We ran RPBE on the (0001) facet of Li₃IrPt₄ in P3m1 (slab: large) and found that its RPBE-calculated adsorption energy E_ads for OH is 1.83 eV, its RPBE-calculated adsorption energy E_ads for OOH is 4.81 eV and its E_ads(OH) − E_ads(OOH) (RPBE) is -2.98 eV.

When the (110) facet of Mg₂Ir₅ZnB₂ in P4/mbm is calculated with RPBE, the RPBE-calculated adsorption energy E_ads for OH is -1.25 eV.

When the (110) facet of AlCr₂O₅ in Cmcm is calculated with RPBE, the RPBE-calculated adsorption energy E_ads for OH is 0.23 eV.

When the (111) facet of In₂Rh₂O₇ in Fd-3m (slab: large) is calculated with RPBE, the RPBE-calculated adsorption energy E_ads for OH is 0.66 eV, the RPBE-calculated adsorption energy E_ads for OOH is 3.64 eV and the E_ads(OH) − E_ads(OOH) (RPBE) is -2.97 eV.

When the (001) facet of Fe₃CuAl₄ in P4/mmm (slab: large) is calculated with RPBE, the RPBE-calculated adsorption energy E_ads for OH is -1.40 eV.

When the (110) surface of Cs3Pt2Se4 in C2/c (slab: large) is calculated with RPBE (remark: relaxed again into space group Cmcm, with a volume 16% larger than its try's), the RPBE-calculated adsorption energy E_ads for OH is 0.75 eV, the RPBE-calculated adsorption energy E_ads for OOH is 3.83 eV and the E_ads(OH) − E_ads(OOH) (RPBE) is -3.08 eV.

We ran RPBE on the (001) surface of Mg5Rh4Hg2 in I4/mmm (remark: relaxed again to a c axis 10% longer than its try's) and found that its RPBE-calculated adsorption energy E_ads for OH is 1.07 eV.